Calculated properties

(010)-oriented GeO4Si surface (space group P21212, no. 18), 9.4 Å film; HSE06; electron affinity 3.8 eV
(110)-oriented Se4SnTi surface (space group Imma, no. 74), 7.8 Å film; PBE; electron affinity 5.4 eV
(11-20)-oriented CdSeTeZn surface (space group R3m, no. 160), 12.7 Å film; PBE; electron affinity 3.9 eV
zinc-blende AlAs (space group F-43m), (110) surface, 6.1 Å film; PBEsol+D3; electron affinity 5.0 eV; vs experimental value: AlAs (F-43m): electron affinity 3.5 eV (300 K)
In2TeSe (space group Pmn21), sheet, 1 layer; rev-vdW-DF2; electron affinity 4.5 eV
SSe3W2 (space group P2/m, no. 10), 2D sheet, 1 layer; HSE06@PBE (remark: doubtful); electron affinity 3.0 eV
(001)-oriented wolframite-type O4ScTa surface, 5.1 Å film; PBEsol; electron affinity 3.8 eV
(10-10)-oriented MgSe2Zn surface (space group P63mc, no. 186), 10.6 Å film; rVV10; electron affinity 4.8 eV
InAlPSb (space group P3m1), (11-20) surface, 8.6 Å film; r²SCAN; electron affinity 3.8 eV
(11-20)-oriented HgSe2Zn surface (space group P3m1, no. 156), 6.2 Å film; LDA; electron affinity 4.5 eV
Sc2SeTe2 (space group R-3m, no. 166), 2D sheet, 1 layer; PBE+D3(BJ); electron affinity 5.0 eV
CdHfO3 (space group C2/m), (001) surface, 7.1 Å film; LDA; electron affinity 3.9 eV
KSn2AsBr2 (space group P-6m2), (11-20) surface, 4.2 Å film; PBEsol; electron affinity 3.3 eV
S5TeW3, 2D sheet; PBEsol (remark: doubtful); electron affinity 4.1 eV
SSb6Se4Te4, Si_Sb (site 3 of 4) in a sheet, 5.56% Si; HSE06 (remark: doubtful); electron affinity 4.7 eV
(110)-oriented zinc-blende AsB surface, 6.7 Å film; PBE+D3(BJ); electron affinity 4.7 eV